DFT results

Sc2MgGa2 in P4/mbm was studied in r2SCAN meta-GGA, where its α_sol (flat surface) equals 42 %, its quasi-static Q_LSPR (−ε1/ε2) at 250 nm equals 0.05, its reflectivity R(λ = 250 nm) equals 45 % and its T_vis (daylight, 10 nm thick film) equals 34 %.